Computed values

Within r2SCAN on r2SCAN+rVV10 geometries, a surface Mo atom (bonded to 10 Mo, and to C and Co of the adsorbate; level with the adsorbate-free surface's top heavy atom) beside the adsorbed product of the step CoCp(CO)2 → Co(C5H5)(CO)* + CO* on adsorbate-free Mo (110) facet (θ = 0.89 nm⁻²) (remark: the product may have lower forms) is found to have an atoms-in-molecules (AIM) charge on Mo in the ground state of 0.26 e and a Q_Bader of Mo (final state, incl. core-hole charge) of -0.21 e.